Simulation summary

cubic perovskite LaCuO3; r2SCAN+U; largest atomic moment 0.77 μB; magnetisation 0.00 T; lead of parallel spins over the best other order -137 meV per magnetic atom
Co3H (P63/mmc); r²SCAN; bulk modulus 222 GPa
HgInGaO4 (Imma, No. 74); r²SCAN; energy of formation -1.48 eV per atom
BiSb3S6 (100) (P2_1/m, No. 11); HSE06, as a correction to r2SCAN+rVV10; ionisation energy by HSE06 at the most stable face 5.63 eV; electron affinity by HSE06 4.03 eV
Pb3TiO5 (P2_1, No. 4); r2SCAN+rVV10; shear modulus 24 GPa; Young's modulus 58 GPa
Zr5Ti7O24 (Pc, No. 7); G0W0@r2SCAN, before the exciton; calculated band gap by G0W0, before the exciton 5.04 eV
Gd2NBr2 (P-3m1, No. 164); r2SCAN+rVV10 (remark: the magnetic order is undecided); net moment 0.00 μB per atom
LuPt2Ge (201) (Pnma, No. 62), slab: large; BEEF-vdW, on RPBE's structures; adsorption energy of H by BEEF-vdW -0.19 eV; adsorption energy of OOH by BEEF-vdW 1.57 eV; adsorption energy of H less that of OOH by BEEF-vdW -1.76 eV
Pt4Cu (I4/m); r²SCAN; density 19.16 g/cm³; energy above competing phases 32 meV/atom; cohesive energy 5.41 eV/atom; states at Fermi level 1.30 per eV per atom
MgPo (F-43m, No. 216); r2SCAN+rVV10; volume 36.2 Å³ per atom
Lu2PdO4 (P2_1/c, No. 14); HSE06; calculated least direct gap 3.29 eV
Fe3GaSi2 (P-3m1, No. 164); r²SCAN; shear modulus 141 GPa; Young's modulus 356 GPa
ordered Sn0.25Ge0.5Si0.25 (I-42d, No. 122); HSE06; net moment 0.00 μB per atom
Cu2GaBSe4 (I-4, No. 82); r2SCAN+rVV10; elongation of the equilibrium shape 1.17; flatness of the equilibrium shape 1; share of the equilibrium shape on its main form of face 40 %; mean surface energy of the equilibrium shape 0.56 J/m²; formation energy of a 5 nm particle -0.280 eV per atom; sphericity of the equilibrium shape 0.927
Er2Ti2O7 pyrochlore; HSE06 (remark: 4f levels left out); calculated band gap 4.53 eV
BaZnGeS4 (I222, No. 23); an estimate of Ce³⁺'s light (r2SCAN+U ΔSCF and a learned potential's force constants, scaled to measurement); estimated energy of Ce³⁺'s 5d-4f emission 3.02 eV